When the Ag3In/HfSiO4 interface is calculated with r2SCAN meta-GGA (remark: a learned potential made the glass), the work function of the separated electrode is 4.090 eV and the unrelaxed W_sep is 0.266 J/m2.
We ran r2SCAN meta-GGA on largely disordered Y3Nb on amorphous Al2O3 with 2 O/nm² between them (remark: a learned potential made the glass) and found that its work function of the separated electrode is 3.030 eV and its unrelaxed W_sep is 3.903 J/m2.
When the PdZr/ZrO2 interface is calculated with r2SCAN meta-GGA (remark: a learned potential made the glass), the work function of the separated electrode is 3.578 eV and the unrelaxed W_sep is 3.650 J/m2.
We ran r2SCAN meta-GGA on the Cu/HfO2 interface (remark: a learned potential made the glass) and found that its work function of the separated electrode is 4.281 eV and its unrelaxed W_sep is 1.298 J/m2.
We ran r2SCAN meta-GGA on the Al3Sn/HfSiO4 interface (remark: a learned potential made the glass) and found that its work function of the separated electrode is 4.225 eV and its unrelaxed W_sep is 0.931 J/m2.
When the Pt/HfO2 interface is calculated with r2SCAN meta-GGA (remark: a learned potential made the glass), the work function of the separated electrode is 5.377 eV and the unrelaxed W_sep is 1.492 J/m2.
When the crystalline Re3Ru/HfO2 interface is calculated with r2SCAN meta-GGA (remark: a learned potential made the glass), the work function of the separated electrode is 4.989 eV and the unrelaxed W_sep is 1.956 J/m2.
When the Au3Al/ZrO2 interface is calculated with r2SCAN meta-GGA (remark: a learned potential made the glass), the work function of the separated electrode is 4.512 eV and the unrelaxed W_sep is 1.594 J/m2.
We ran r2SCAN meta-GGA on the crystalline Cr3Hf/ZrO2 interface, interfacial oxygen 7 nm⁻² (remark: a learned potential made the glass) and found that its work function of the separated electrode is 4.044 eV and its unrelaxed W_sep is 3.161 J/m2.
When crystalline Nb3HfN4 on amorphous ZrO2 with 7 O/nm² between them is calculated with r2SCAN meta-GGA (remark: a learned potential made the glass), the work function of the separated electrode is 6.352 eV.
When the crystalline NbYC2/ZrO2 interface, interfacial oxygen 2 nm⁻² is calculated with r2SCAN meta-GGA (remark: a learned potential made the glass), the work function of the separated electrode is 4.197 eV and the unrelaxed W_sep is 3.675 J/m2.
When the largely disordered LuTc/HfO2 interface, interfacial oxygen 2 nm⁻² is calculated with r2SCAN meta-GGA (remark: a learned potential made the glass), the work function of the separated electrode is 3.475 eV and the unrelaxed W_sep is 4.750 J/m2.
We ran r2SCAN meta-GGA on the Tl3Ir/HfO2 interface (remark: a learned potential made the glass) and found that its work function of the separated electrode is 3.537 eV and its unrelaxed W_sep is 0.350 J/m2.
We ran r2SCAN meta-GGA on crystalline Zr3W on amorphous Al2O3 (remark: a learned potential made the glass) and found that its work function of the separated electrode is 3.672 eV and its unrelaxed W_sep is 3.853 J/m2.
We ran r2SCAN meta-GGA on the crystalline Ta3Ni/HfO2 interface, interfacial oxygen 4.5 nm⁻² (remark: a learned potential made the glass) and found that its work function of the separated electrode is 4.780 eV and its unrelaxed W_sep is 3.302 J/m2.
We ran r2SCAN meta-GGA on the crystalline V3TaC4/ZrO2 interface, interfacial oxygen 7 nm⁻² (remark: a learned potential made the glass) and found that its work function of the separated electrode is 5.674 eV.
When the largely disordered Hf3Ba/Al2O3 interface is calculated with r2SCAN meta-GGA (remark: a learned potential made the glass), the work function of the separated electrode is 2.500 eV and the unrelaxed W_sep is 3.843 J/m2.
We ran r2SCAN meta-GGA on the crystalline RuZn/Al2O3 interface, interfacial oxygen 4.5 nm⁻² (remark: a learned potential made the glass) and found that its work function of the separated electrode is 5.331 eV and its unrelaxed W_sep is 1.987 J/m2.
We ran r2SCAN meta-GGA on Ni3Mo on amorphous HfO2 (remark: a learned potential made the glass) and found that its work function of the separated electrode is 4.382 eV and its unrelaxed W_sep is 2.082 J/m2.
We ran r2SCAN meta-GGA on the crystalline MoNbC2/Al2O3 interface, interfacial oxygen 4.5 nm⁻² (remark: a learned potential made the glass) and found that its work function of the separated electrode is 5.158 eV.
When largely disordered Lu3Pd on amorphous ZrO2 with 2 O/nm² between them is calculated with r2SCAN meta-GGA (remark: a learned potential made the glass), the work function of the separated electrode is 3.281 eV and the unrelaxed W_sep is 5.077 J/m2.
We ran r2SCAN meta-GGA on the crystalline AlMo/Al2O3 interface, interfacial oxygen 2 nm⁻² (remark: a learned potential made the glass) and found that its work function of the separated electrode is 4.629 eV and its unrelaxed W_sep is 1.807 J/m2.
When the crystalline TaVC2/HfSiO4 interface, interfacial oxygen 7 nm⁻² is calculated with r2SCAN meta-GGA (remark: a learned potential made the glass), the work function of the separated electrode is 5.129 eV.
We ran r2SCAN meta-GGA on the Co3Hf/HfSiO4 interface (remark: a learned potential made the glass) and found that its work function of the separated electrode is 3.829 eV and its unrelaxed W_sep is 1.889 J/m2.